Within r²SCAN, Pd3Ag5 (Cmmm) is found to have an elastic constant C44 of 44.8 GPa, an elastic constant C55 of 64.3 GPa and an elastic constant C66 of 67.9 GPa.